Simulation summary

Formula, System, Functional, Remark, Result
free sheet of graphene, "etch step O2(g) → 2 O (each on 2 C) (O2 breaking its O-O bond), in-plane supercell area: 1.30 nm2", r2SCAN+rVV10, -, ΔE_ZPE for the barrier measured from the adsorbed state 0.00 eV; ZPE correction to the transition-state energy (vs. separated reactants) 0.01 eV; zero-point correction to the adsorption energy before reaction 0.01 eV; difference in zero-point vibrational energy between the product and the separated reactants 0.07 eV
GaN, "Fe_Ga-As_N associate, charge +2, spin 5/2, about Cs symmetry, nucleus: As with 1 Fe at 2.32 Å and 3 Ga at 2.35 to 2.42 Å, part of the defect, 2.32 Å from the atom with the most spin", hybrid DFT (HSE06), a state with opposed spins is lower; not HSE06's ground state, eQV_zz/h at the ⁷⁵As nucleus -229 MHz; asymmetry parameter η 0.28; integrated spin magnetization in the atom's Voronoi volume 0.174 electrons; l = 0 projected spin population in the atom's PAW sphere 0.003 electrons; p-orbital spin population in the atom's PAW sphere 0.098 electrons; N_d↑ − N_d↓ in the atom's PAW sphere 0.004 electrons
gaseous Al(N(CH3)2)2(PH2), -, ωB97X-D3(BJ), -, dipole moment 1.72 D
niobium diffusion along the (11-22)[1-100] symmetric tilt grain boundary in hexagonal close-packed ruthenium, -, DFT (PBEsol), the same calculation in r2SCAN missed its lab check, segregation energy referenced to the solute's lowest-energy site in bulk Ru (negative values favor segregation) -0.37 eV
a free-standing (001) film of 6 cation layers cut from polar orthorhombic (Pca21) ZrO2, "polar axis c, 1×2 cell, with 2 × (OH⁻ added on the positive face and H⁺ added on the negative face), doped with 1 Zn for Zr and 1 O vacancy per 53 Å² cell, dopants in the outermost cation layer at the polarization's negative face", r2SCAN+rVV10, not checked against measurements, "average bond-vector change from doping in cation layer 1, counting from the positively polarized face 0.01 angstrom; average bond-vector change from doping in cation layer 2, counting from the positively polarized face 0.01 angstrom; average bond-vector change from doping in cation layer 3, counting from the positively polarized face 0.02 angstrom; average bond-vector change from doping in cation layer 4, counting from the positively polarized face 0.07 angstrom; average bond-vector change from doping in cation layer 5, counting from the positively polarized face 0.24 angstrom; average bond-vector change from doping in cation layer 6, counting from the positively polarized face 0.64 angstrom"
a-In–Ga–Zn–O with cation ratio In:Ga:Zn = 1:3:6, "O atom (bonded to 2 In and 1 Ga at 1.84 to 2.16 Å), pristine, quenched model 5", DFT (r2SCAN), such values missed their lab check; a learned potential made the glass, C_Q(¹⁷O) 2.90 MHz; electric field gradient asymmetry parameter 0.68
the aqueous equilibrium [Zr(OH)2(H2O)6]²⁺ + C10H16N2O8 ⇌ [Zr(C10H14N2O8)(H2O)2]²⁺ + 6 H2O, "ligand, in any protonation state: ethylenediaminetetraacetate", r2SCAN-D4/SMD//B3LYP-D4 with 12 explicit outer waters, "not checked against measurements, and ωB97M-V/SMD's mean absolute error on binding constants is 2.5 log units; a species often fell apart among outer waters", log10(K_eq) at T = 25 °C 14.4
"aqueous conversion of [Sn(HPO4)(OH)(H2O)]⁻ (distorted trigonal pyramidal, singlet, ligand bound by 1 phosphoryl O, protonated at phosphoryl O) to [Sn(HPO4)(OH)]⁻ (trigonal pyramidal, singlet, ligand bound by 2 phosphoryl O, protonated at phosphoryl O)", "balanced by liquid water; ligand, in any protonation state: phosphate", ωB97M-V/SMD//B3LYP-D4 with no outer waters, not checked against measurements, "standard Gibbs energy change (ΔG°, 25 °C) 3.8 kJ/mol"